Simulation summary

formula; space group; case; method; nearest-neighbour Zn–Ge distance, charge state +2 [Å]; nearest-neighbour Zn–Ge distance, charge state 0 [Å]
alpha-GeTe; R3m; interstitial Zn; DD-RSH-CAM; 2.52; 2.46